First-principles data

We ran PET-OMat-S (machine-learned potential) on tetragonal MoNi$_2$Al (space group No. 123) and found that its C44 is 142.0 GPa, its ν (Hill average) is 0.320, its v$_L$ (polycrystal) is 6.048 km/s, its polycrystalline transverse sound velocity is 3.111 km/s and its Debye temperature Θ$_D$ from the average sound velocity is 446.4 K.

When rhombohedral BaAuZn$_2$ (space group No. 160) (using the BaCuZn$_2$ cell parameters) is calculated with r2SCAN, the ⟨d$_{NN}$⟩ is 2.748 angstrom and the ⟨d$_{NN}$⟩ (Au site, 6-fold coordination) is 2.637 angstrom.

When cubic Zr$_2$MoPd (space group No. 225) is calculated with HSE06 (remark: doubtful: it includes the strain energy of another functional's geometry), the heat of formation is -0.4 eV atom⁻¹.

We ran RPA@r2SCAN on VNbP2 (space group P-3m1) and found that its heat of formation is -0.9 eV atom⁻¹.

When tetragonal CsAgH$_3$ (space group No. 139) is calculated with PET-OMat-S (machine-learned potential), the lowest optical-branch frequency at the BZ center (negative for an imaginary mode) is 38.49 cm^-1.

When CrB-type YSi (space group No. 63) is calculated with HSE06, the volume is 22 A^3/atom.

When orthorhombic ordered Cs$_{0.25}$K$_{0.25}$Na$_{0.5}$C (space group No. 25) is calculated with LDA (remark: doubtful), the hole effective mass (harmonic mean over directions) is 1.692 m0.

When tetragonal ordered Cd$_{1.5}$Zn$_{0.5}$In (space group No. 123) is calculated with PET-OMat-S (machine-learned potential) (remark: doubtful: it relaxed to a cell whose proportions differ from the given one's by over 8%), the C44 is 4.01 GPa, the ν (Hill average) is 0.467, the v$_L$ (polycrystal) is 2.307 km/s, the polycrystalline transverse sound velocity is 0.576 km/s and the Debye temperature Θ$_D$ from the average sound velocity is 68.49 K.

We ran rev-vdW-DF2 on orthorhombic ordered Sn$_3$Te$_{0.5}$Se$_{1.5}$ (space group No. 38) and found that its average DOS within approximately ±0.2 eV of the Fermi level is 0.373 states/eV per atom.

We ran HSE06+D3(BJ) on rhombohedral Sb$_2$S$_2$Te (space group No. 166) and found that its calculated lowest direct bandgap is 1.187 eV.

We ran WC on monoclinic AlGa$_2$PO$_7$ (space group No. 8) and found that its calculated lowest direct bandgap is 4.046 eV.

We ran PBEsol on monoclinic ZrW$_2$N$_3$ (space group No. 8) and found that its heat of formation is -0.8 eV atom⁻¹.